Q: What does WC give for Hf4Ga3Al (Pmmm)?
A: The near-Fermi-level density of states (DOS, window half-width ≈ 0.2 eV) is 0.700 states/eV per atom.

Task: estimate the DFT-PBE result for Co2 Fe1 Sn3 (Cmmm) (+0.5% strain applied along the [100] axis).
Answer: near-Fermi-level density of states (DOS, window half-width ≈ 0.2 eV) 0.991 states/eV per atom, electron spin polarization in an energy window around EF -55.87 % and largest local magnetic moment (spin contribution) 1.480 μB

Q: What does PBE+D3(BJ) give for I1 Nb1 P1 (P6̄m2) (+1.5% equibiaxial strain in (0001), other strain components zero)?
A: The near-Fermi-level density of states (DOS, window half-width ≈ 0.2 eV) is 1.091 states/eV per atom, the strain energy is 3.039 meV per atom and the mean biaxial stress (tension positive) is 1.006 GPa.

Q: What does DFT-PBE give for O4 Ru1 W1 (Cmmm) (+1.2% (001) biaxial strain)?
A: The near-Fermi-level density of states (DOS, window half-width ≈ 0.2 eV) is 0.455 states/eV per atom, the strain energy is 3.704 meV per atom and the mean biaxial stress (tension positive) is 5.110 GPa.

Q: What does DFT-PBEsol give for Ni2In-type dicobalt germanide?
A: The near-Fermi-level density of states (DOS, window half-width ≈ 0.2 eV) is 1.087 states/eV per atom.

Q: What does LDA (VWN) give for S6 Sn2 V1 (P3̄m1) (P = 3 GPa)?
A: The near-Fermi-level density of states (DOS, window half-width ≈ 0.2 eV) is 0.298 states/eV per atom, the electron spin polarization in an energy window around EF is 74.97 % and the largest local magnetic moment (spin contribution) is 1.081 μB.

Q: What does DFT (LDA) give for hcp silver (+1% [0001] uniaxial strain, lateral dimensions fixed)?
A: The near-Fermi-level density of states (DOS, window half-width ≈ 0.2 eV) is 0.286 states/eV per atom, the strain energy is 0.994 meV per atom and the σ (uniaxial, tension positive) is 2.034 GPa.

Task: estimate the DFT-PBE result for Ba1 Cu1 Fe1 O5 Y1 (P4mm).
Answer: near-Fermi-level density of states (DOS, window half-width ≈ 0.2 eV) 0.229 states/eV per atom, electron spin polarization in an energy window around EF -7.98 % and largest local magnetic moment (spin contribution) 3.440 μB

Q: What does optB88-vdW give for Hf1 N2 Zr1 (P4/nmm)?
A: The near-Fermi-level density of states (DOS, window half-width ≈ 0.2 eV) is 0.314 states/eV per atom.

Q: What does DFT-PBE give for η2-AlCu (C2/m) (+2.4% strain applied along the [001] axis)?
A: The near-Fermi-level density of states (DOS, window half-width ≈ 0.2 eV) is 0.199 states/eV per atom.

Q: What does DFT (LDA) give for ZrTe2 (P-3m1) (+1% biaxial strain in the (0001) plane, other dimensions held)?
A: The near-Fermi-level density of states (DOS, window half-width ≈ 0.2 eV) is 0.334 states/eV per atom, the mean carrier speed at the Fermi energy is 5.205 10⁵ m/s, the strain energy is 1.749 meV per atom and the mean biaxial stress (tension positive) is 0.969 GPa.

Q: What does DFT-r2SCAN give for B2 Co1 Ni1 (P2₁/m)?
A: The near-Fermi-level density of states (DOS, window half-width ≈ 0.2 eV) is 0.435 states/eV per atom.

Task: estimate the DFT-r2SCAN result for L11 PtCu (+1% equibiaxial strain in (0001), other strain components zero) (remark: doubtful).
Answer: near-Fermi-level density of states (DOS, window half-width ≈ 0.2 eV) 0.403 states/eV per atom

Task: estimate the DFT-PBEsol result for Pt3 Ru5 (P6̄m2) (+1% (0001) biaxial strain).
Answer: near-Fermi-level density of states (DOS, window half-width ≈ 0.2 eV) 1.129 states/eV per atom, strain energy 5.047 meV per atom and mean biaxial stress (tension positive) 5.553 GPa

Q: What does revPBE give for Ni1 Si4 Zr3 (Pm)?
A: The near-Fermi-level density of states (DOS, window half-width ≈ 0.2 eV) is 0.534 states/eV per atom.

Task: estimate the WC result for C1 N2 Nb2 Ta1 (C2).
Answer: near-Fermi-level density of states (DOS, window half-width ≈ 0.2 eV) 0.434 states/eV per atom

Q: What does PBE+D3(BJ) give for MoVS3Se (P3m1) (-3.6% biaxial strain in the (0001) plane)?
A: The near-Fermi-level density of states (DOS, window half-width ≈ 0.2 eV) is 0.430 states/eV per atom, the electron spin polarization in an energy window around EF is -18.43 %, the largest local magnetic moment (spin contribution) is 0.520 μB, the strain energy is 36.33 meV per atom and the mean biaxial stress (tension positive) is -9.615 GPa.

Q: What does DFT-PBE give for Co2 O3 S3 Y2 (P4̄m2)?
A: The near-Fermi-level density of states (DOS, window half-width ≈ 0.2 eV) is 0.636 states/eV per atom, the electron spin polarization in an energy window around EF is -35.49 % and the largest local magnetic moment (spin contribution) is 0.507 μB.

Task: estimate the DFT-PBEsol result for Au3In2Sn (C2/m).
Answer: near-Fermi-level density of states (DOS, window half-width ≈ 0.2 eV) 0.296 states/eV per atom

Q: What does DFT-r2SCAN give for S2 Se2 V1 W1 (P3m1)?
A: The near-Fermi-level density of states (DOS, window half-width ≈ 0.2 eV) is 0.576 states/eV per atom.

Task: estimate the DFT-PBE result for MnCoPd2 (Pmmm) (+0.5% uniaxial strain along [001]).
Answer: near-Fermi-level density of states (DOS, window half-width ≈ 0.2 eV) 0.828 states/eV per atom, mean carrier speed at the Fermi energy 3.069 10⁵ m/s, electron spin polarization in an energy window around EF -62.64 %, largest local magnetic moment (spin contribution) 3.627 μB, strain energy 0.248 meV per atom and σ (uniaxial, tension positive) 0.992 GPa

Task: estimate the LAK result for Ge2 Pb1 Si1 (R3m).
Answer: near-Fermi-level density of states (DOS, window half-width ≈ 0.2 eV) 0.095 states/eV per atom

Task: estimate the DFT (LDA) result for WMoNi2 (Pmm2) (+1.6% biaxial strain in the (100) plane).
Answer: near-Fermi-level density of states (DOS, window half-width ≈ 0.2 eV) 0.850 states/eV per atom

Q: What does LAK give for Al1 Bi1 O3 (Pmm2) (remark: doubtful)?
A: The near-Fermi-level density of states (DOS, window half-width ≈ 0.2 eV) is 0.058 states/eV per atom.